Computed values

Compound; Symmetry; Method; Result
LaMgGa3; Cmcm; DFT (r2SCAN); "quadrupole coupling size (Mg) 7.55 MHz; highest NQR line (Mg) 2.23 MHz"
Ta3GeB; Cmcm; DFT (r2SCAN); states at Fermi level with spin-orbit coupling 0.19 per eV per atom
CaCrIn5; P4/mmm; r²SCAN with spin–orbit coupling; "orbital moments (spins along c, Cr) -0.038 μB; orbital moments (spins along a, Cr) -0.033 μB"
Ba2MgIn3; Cm; DFT (r2SCAN); resistivity times mean free path along worst axis 42.7 ×10⁻¹⁶ Ω m²
TaZn2Al; P4/mmm; DFT (r2SCAN); "elastic constant (C11) 265 GPa; elastic constant (C12) 85.5 GPa; elastic constant (C13) 88.3 GPa; elastic constant (C33) 252 GPa; elastic constant (C44) 105 GPa; elastic constant (C66) 93.2 GPa"
double perovskite LiSm2IrO6; -; DFT (r2SCAN); "electrons per atom (filled shells, Sm 5d) 1.2; band centre from the valence band top (filled shells, Sm 5d) -4.03 eV; electrons per atom (filled shells, Ir 5d) 6.3; band centre from the valence band top (filled shells, Ir 5d) -4.58 eV; electrons per atom (filled shells, O 2p) 4.9; band centre from the valence band top (filled shells, O 2p) -3.50 eV"
C6H5AgN2S; P212121; r²SCAN+rVV10; "mean Bader charge (Ag) 0.57 e; mean Bader charge (C) 0.26 e; mean Bader charge (N) -1.34 e; mean Bader charge (H) 0.08 e; mean Bader charge (S) 0.17 e"
C44H30N4; P-1; r²SCAN+rVV10; "mean Bader charge (C) 0.06 e; mean Bader charge (H) 0.09 e; mean Bader charge (N) -1.28 e"